With r2SCAN, we obtain for CoAs [P63/mmc] a lightness (L*) of 76, a redness (a*) of -1, a yellowness (b*) of 16 and a chroma in the CIE L*a*b* colour space of 16.
Calculations on HfSc$_4$N$_4$ [R$\bar{3}$m] with r2SCAN yield a lightness (L*) of 68, a redness (a*) of 7, a yellowness (b*) of 40 and a chroma in the CIE L*a*b* colour space of 41.
Calculations on Y3Cu4Zn4 [Immm] with r2SCAN yield a lightness (L*) of 88, a redness (a*) of -3, a yellowness (b*) of 19 and a chroma in the CIE L*a*b* colour space of 19.
Calculations on TaCoB4 [P6/mmm] with r2SCAN yield a lightness (L*) of 77, a redness (a*) of 2, a yellowness (b*) of 3 and a chroma in the CIE L*a*b* colour space of 4.
With r2SCAN, we obtain for Sc2MgPt4Zn [R-3m] a lightness (L*) of 81, a redness (a*) of 8, a yellowness (b*) of 27 and a chroma in the CIE L*a*b* colour space of 28.
Calculations on WTi$_3$N$_4$ [Pm$\bar{3}$m] with r2SCAN yield a lightness (L*) of 93, a redness (a*) of -2, a yellowness (b*) of 15 and a chroma in the CIE L*a*b* colour space of 15.
Calculations on NiBaSbH$_2$ [P6$_3$/mmc] with r2SCAN yield a lightness (L*) of 66, a redness (a*) of 0.00, a yellowness (b*) of 3 and a chroma in the CIE L*a*b* colour space of 3.
With r2SCAN, we obtain for GaPt$_2$LaGe [P4/nmm] a lightness (L*) of 74, a redness (a*) of 5, a yellowness (b*) of 4 and a chroma in the CIE L*a*b* colour space of 6.
Calculations on La3Zn [Immm] with r2SCAN yield a lightness (L*) of 86, a redness (a*) of -1, a yellowness (b*) of 1 and a chroma in the CIE L*a*b* colour space of 2.
Calculations on Nb$_3$CS$_3$ [P2$_1$/m] with r2SCAN yield a lightness (L*) of 77, a redness (a*) of -3, a yellowness (b*) of 15 and a chroma in the CIE L*a*b* colour space of 16.
With r2SCAN, we obtain for PtRh$_5$V$_2$ [Amm2] a lightness (L*) of 88, a redness (a*) of 0.00, a yellowness (b*) of 0.00 and a chroma in the CIE L*a*b* colour space of 0.00.
With r2SCAN, we obtain for Ga$_4$Pd$_3$Ir [R3] a lightness (L*) of 75, a redness (a*) of -2, a yellowness (b*) of 0.00 and a chroma in the CIE L*a*b* colour space of 2.
Calculations on Al$_{12}$Pd$_7$Ca$_2$ [P$\bar{6}$] with r2SCAN yield a lightness (L*) of 79, a redness (a*) of 2, a yellowness (b*) of 6 and a chroma in the CIE L*a*b* colour space of 6.
Calculations on CuRhBa$_2$ [P6$_3$/mmc] with r2SCAN+rVV10 yield a lightness (L*) of 72, a redness (a*) of -2, a yellowness (b*) of -2 and a chroma in the CIE L*a*b* colour space of 3.
With r2SCAN, we obtain for SnZr$_6$Te [Pm$\bar{3}$] a lightness (L*) of 80, a redness (a*) of 0.00, a yellowness (b*) of 8 and a chroma in the CIE L*a*b* colour space of 8.
Calculations on PbHg$_4$Li$_5$ [P4/mmm] with r2SCAN yield a lightness (L*) of 91, a redness (a*) of 2, a yellowness (b*) of -2 and a chroma in the CIE L*a*b* colour space of 3.
With r2SCAN, we obtain for Rh$_5$Ru [Cmmm] a lightness (L*) of 92, a redness (a*) of -1, a yellowness (b*) of 3 and a chroma in the CIE L*a*b* colour space of 3.
With r2SCAN, we obtain for SrMg2Au4 [I4/mmm] a lightness (L*) of 85, a redness (a*) of -3, a yellowness (b*) of 2 and a chroma in the CIE L*a*b* colour space of 3.
Calculations on Cu$_3$ScSi$_2$ [Immm] with r2SCAN yield a lightness (L*) of 77, a redness (a*) of 2, a yellowness (b*) of -2 and a chroma in the CIE L*a*b* colour space of 3.
With r2SCAN, we obtain for Ir$_3$LaSi$_2$ [Imma] a lightness (L*) of 76, a redness (a*) of -3, a yellowness (b*) of 1 and a chroma in the CIE L*a*b* colour space of 4.
Calculations on ScZrTe4 [P2/m] with r2SCAN+rVV10 yield a lightness (L*) of 69, a redness (a*) of 1, a yellowness (b*) of 13 and a chroma in the CIE L*a*b* colour space of 13.
With r2SCAN, we obtain for Nb12InSb3 [Pmmm] a lightness (L*) of 80, a redness (a*) of 0.00, a yellowness (b*) of 0.00 and a chroma in the CIE L*a*b* colour space of 0.00.
With r2SCAN, we obtain for Al$_5$PtY$_3$ [P$\bar{6}$2m] a lightness (L*) of 79, a redness (a*) of -2, a yellowness (b*) of 4 and a chroma in the CIE L*a*b* colour space of 4.
Calculations on TaAs$_2$ [C2/m] with r2SCAN yield a lightness (L*) of 75, a redness (a*) of -1, a yellowness (b*) of 0.00 and a chroma in the CIE L*a*b* colour space of 1.